DFT results

| formula | space group | case | theory | result | measured |
|---|---|---|---|---|---|
| triclinic Pt10SeS7 | P1 | - | DFT-r2SCAN | E_form -0.42 eV/atom | - |
| CuAl2AsSe2 | I-4m2 | - | DFT-PBEsol | cell volume per atom 21.9 Å^3/atom | - |
| tetragonal Nb2CrMo | P4/mmm | - | MACE-MPA-0 (machine-learned potential) | bulk modulus K 243 GPa | - |
| trigonal Ru4IrCo | P3m1 | ε_[11-20] = -2.4%, uniaxial | vdW-DF2 | net spin moment 0.21 μB/atom | - |
| monoclinic TiTa2Se4 | C2/m | - | DFT-r2SCAN | unit-cell edge length a 14.05 Å; lattice constant b 3.471 Å; c lattice constant 6.319 Å; crystal density 8.607 g/cm3; ⟨d_NN⟩ 2.603 Å; cell angle beta (conventional cell) 114.7 ° | - |
| tetragonal MoGa | I4_1/amd | - | DFT-PBEsol | N(E) within ~0.4 eV of E_F 0.715 states/eV per atom | - |
| rhombohedral LuMoN2 | R-3m | - | DFT-r2SCAN | crystal density 10.90 g/cm3; ⟨d_NN⟩ 2.229 Å; unit-cell edge length a 3.175 Å; c lattice constant 15.65 Å; average of the 6 shortest interatomic distances from the Lu site 2.294 Å | - |
| ZrVCu2Ga4 | P4mm | - | HSE12s | N(E) within ~0.2 eV of E_F 0.398 states/eV per atom | - |
| tetragonal Co4AgRu5 | P4/mmm | ε_[100] = +1%, uniaxial | DFT-HSE06 | N(E) within ~0.2 eV of E_F 0.420 states/eV per atom; spin polarisation in the vicinity of the Fermi level -11.12 %; maximum site-projected spin moment 2.201 μ_B | - |
| cubic perovskite KZnF3 | - | - | DFT-PBEsol | unit-cell edge length a 4.058 Å; crystal density 4.012 g/cm3; ⟨d_NN⟩ 2.197 Å; shortest K–X distance (X in the first shell) 2.870 Å; longest K bond length in the first coordination shell 2.870 Å | a = 4.058 Å (cubic perovskite), density = 4.024 g/cm³ (cubic perovskite, 295 K, X-ray density) |
| Zr5Sb4 | P63/mcm | -1% biaxial strain in the (11-20) plane | DFT-r2SCAN | unit-cell edge length a 8.770 Å; c lattice constant 5.898 Å; crystal density 7.899 g/cm3; ⟨d_NN⟩ 2.902 Å; shortest Zr–X distance (X in the first shell) 2.867 Å; longest Zr bond length in the first coordination shell 3.114 Å | - |
| tetragonal Nb4CrCuB4 | P4/m | - | r²SCAN+rVV10 | cell volume per atom 11.4 Å^3/atom | - |
| tetragonal Hf2Mn | I4/mmm | - | DFT-PBEsol | lowest q = 0 optical phonon frequency ν_opt (minus sign if imaginary) 83.55 1/cm | - |
| cubic RuH3 | Pm-3m | with the lattice vectors of FeH3 | DFT-PBEsol | C44 116.0 GPa; Poisson's ratio (Hill) 0.349; isotropic aggregate V_P 9.211 km s⁻¹; v_t (polycrystal) 4.438 km s⁻¹; Θ_D (elastic) 910.5 K | - |
| tetragonal LiHg2InSe2S2 | P-4 | +2% equibiaxial strain in (001), other strain components zero | rSCAN | conduction-band effective mass 0.13 m_0 | - |
| tetragonal RhCu4Ag4 | I4/mmm | - | PET-OMat-S (machine-learned potential) | E_form 0.13 eV/atom | - |